Computed values

[r²SCAN+rVV10] Fe_5 cluster adsorbed on a freestanding MoS2 monolayer with a top-side S vacancy concentration of 1/16, most stable structure located, not reacted with the substrate (remark: this method missed its lab check): energy per atom relative to the bulk metal = 1.44 eV, binding energy per atom against free atoms (positive if bound) = 3.44 eV
[r²SCAN+rVV10] Co_2/SiO2(101) (α-cristobalite, 4.9 NH2 nm⁻²), most stable structure located, not reacted with the substrate (remark: this method missed its lab check; rests on an intact structure that is metastable against reacting with the surface; the surface is metastable, as it has a lower form; the reference is hcp Co, though this method puts fcc lower): energy per atom relative to the bulk metal = 3.00 eV
[RPBE] cluster of 3 Pd atoms on W(110) precovered with 0.5 ML of O at threefold sites in a (2×1) pattern, most stable structure located, not reacted with the substrate (remark: the same calculation in r2SCAN+rVV10 missed its lab check; rests on an intact structure that is metastable against reacting with the surface; this method wrongly makes the bulk metal magnetic): energy per atom relative to the bulk metal = -0.06 eV
[GGA-PBEsol] a 4-atom W cluster on bare rutile TiO2(110), lowest form found, unreacted with the surface (remark: the same calculation in r2SCAN+rVV10 missed its lab check; depends on the slab's thickness): energy per atom relative to the bulk metal = 2.72 eV, binding energy per atom against free atoms (positive if bound) = 6.43 eV
[GGA-PBEsol] Mg_4 on clean GaN(10-10), most stable structure located, not reacted with the substrate (remark: the same calculation in r2SCAN+rVV10 missed its lab check): energy per atom relative to the bulk metal = -0.01 eV, binding energy per atom against free atoms (positive if bound) = 1.72 eV, energy to split into adsorbed clusters of 2 and 2 atoms = 0.29 eV
[GGA-PBEsol] 5-atom Re cluster on bare C54-TiSi2(001), most stable structure located, not reacted with the substrate (remark: the same calculation in r2SCAN+rVV10 missed its lab check; rests on an intact structure that is metastable against reacting with the surface; the thin slab distorts; the surface is metastable, as it has a lower form): energy per atom relative to the bulk metal = 1.45 eV, binding energy per atom against free atoms (positive if bound) = 7.34 eV, energy to split into adsorbed clusters of 3 and 2 atoms = 2.22 eV
[rev-vdW-DF2] Zn_5 adsorbed on pristine β-Si3N4(0001), most stable structure located, not reacted with the substrate (remark: the same calculation in r2SCAN+rVV10 missed its lab check; the surface is metastable, as it has a lower form): energy per atom relative to the bulk metal = -0.45 eV, binding energy per atom against free atoms (positive if bound) = 1.55 eV, energy to split into adsorbed clusters of 3 and 2 atoms = 0.03 eV